a-Al2O3 (7.2 OH/nm²), reaction O-H* + AlMe2(OiPr) → O-AlMe2* + iPrOH (AlMe2(OiPr) = isopropoxodimethylaluminium) at a full inhibitor layer of bis(dimethylamino)dimethylsilane (bound by SiMe2(NMe2)2 + H* → SiC4H12N* + C2H7N; 1.8 per nm²), 1.11 nm² periodic slab model by r²SCAN+rVV10 (remark: one patch of a glass that a learned potential made; the slab has a lower form) → partial charge of the reacting H atom at the transition state from Bader analysis 0.64 e, partial charge of the reacting Al atom at the transition state from Bader analysis 2.46 e
m-HfO2(-111) surface with mixed hydroxylation, 2.3 bridging and 2.3 terminal OH per nm², reaction O-H* + Hf(OiPr)4 → O-Hf(OiPr)3* + iPrOH (first ligand exchange), 1.31 nm² simulation cell by r²SCAN+rVV10 → QTAIM (Bader) charge of the reacting H atom at the transition state 0.64 e, QTAIM (Bader) charge of the reacting Hf atom at the transition state 2.71 e
methylated amorphous SiO2 as a model for SiOCH, with 2.8 Si–CH3 nm⁻² and 1.4 OH nm⁻², reaction O-H* + Ru(acac)3 → O-Ru(acac)2* + Hacac (Ru(acac)3 = tris(acetylacetonato)ruthenium) at a full inhibitor layer of bis(dimethylamino)dimethylsilane (bound by SiMe2(NMe2)2 + H* → SiC4H12N* + C2H7N; 0.7 per nm²), 1.45 nm² periodic slab model by r²SCAN+rVV10 (remark: one patch of a glass that a learned potential made; the slab may have a lower form) → partial charge of the reacting H atom at the transition state from Bader analysis 0.67 e, partial charge of the reacting Ru atom at the transition state from Bader analysis 1.69 e
β-Si3N4(0001) terminated with 6.0 NH2 and 6.0 NH groups per nm², reaction N-H* + W(NtBu)2(NMe2)2 → N-W(NtBu)2(NMe2)* + HNMe2 (first ligand exchange), 1.50 nm² simulation cell by r²SCAN+rVV10 → QTAIM (Bader) charge of the reacting H atom at the transition state 0.49 e, QTAIM (Bader) charge of the reacting W atom at the transition state 2.51 e